Y$_{2}$ZnAl (Fm-3m), $\mathrm{Ag_{Zn}}$ defect, site fraction 1/8 by HSE06 hybrid DFT -> N(E) within ~0.4 eV of E$_{F}$ 0.486 states/eV per atom
Mn$_{28}$Co (I-43m) by TM (remark: doubtful) -> N(E) within ~0.4 eV of E$_{F}$ 1.067 states/eV per atom, spin polarisation near the Fermi level 11.01 %, largest single-site spin moment (m$_{max}$) 3.422 μ_B
ScFeIn$_{5}$ (Pmmm), $\mathrm{Ru_{Fe}}$ defect, site fraction 1/4 by HISS -> N(E) within ~0.4 eV of E$_{F}$ 0.302 states/eV per atom, spin polarisation near the Fermi level -9.36 %, net spin magnetization integrated over the cell 3.702 μ_B, largest single-site spin moment (m$_{max}$) 3.007 μ_B
Y$_{2}$RhNi$_{3}$Ga$_{4}$ (C222) by DFT (PBEsol) -> N(E) within ~0.4 eV of E$_{F}$ 0.611 states/eV per atom